[r²SCAN+U+rVV10] RbCuMnCl5 [C2/c]: electron mass (at 15° from [101]) = 1.1 m_e, electron mass (along b) = 1.9 m_e, electron mass (at 6° from [10−1]) = 4.5 m_e
[r²SCAN+U] blödite-type Na2Mn(SO4)2·4H2O: electron mass (at 16° from c) = 0.51 m_e, electron mass (along b) = 0.53 m_e, electron mass (at 16° from the normal to the bc plane) = 0.54 m_e
[r²SCAN+rVV10] AgBiSBr2 [Cmcm]: electron mass (along a) = 0.18 m_e, electron mass (along c) = 0.32 m_e, electron mass (along b) = 3.1 m_e
[r²SCAN+rVV10] C12H8BrF3N2O3 [P-1]: electron mass (at 18° from [1−1−1]) = 11 m_e, electron mass (at 17° from the normal to the bc plane) = 25 m_e, electron mass (at 17° from [01−1]) = 41 m_e